First-principles data

- magnesium zinc selenide Mg3ZnSe4 [P-43m]: HSE06 (remark: doubtful: it includes the strain energy of another functional's geometry) energy of mixing from ZnSe and MgSe in the F-43m structure 8.534 meV/atom